Simulation summary

[PET-OMat-S (machine-learned potential)] Au7Ag5 [C2/m], neutral Ag vacancy (next to 4 Ag and 8 Au), 36-atom cell, Au-rich: E_form = 0.53 eV
[r2SCAN] Pd6SrSb4 [No. 187], neutral antisite Pd on the Sb sublattice (9-fold site), 33-atom cell, from the pure elements: E_form = 1.90 eV
[rVV10] Sn2MgO3 [No. 59], neutral O vacancy (2-fold site), 24-atom cell, from the pure elements: E_form = 4.97 eV
[rMS-RPBEl] AlGa3P2As2 [No. 42], neutral As vacancy, 32-atom cell, from the pure elements (remark: doubtful: it includes the strain energy of another functional's geometry): E_form = 3.31 eV